O at the Σ11 (113)[1-10] symmetric tilt grain boundary of fcc Ir, most stable site, one solute atom per 0.86 nm²
functional: r2SCAN meta-GGA
minimum O-Ir distance from the solute: 1.92 Å
O solute charge from Bader analysis: -0.81 e
Voronoi volume of the O solute: 14.7 Å³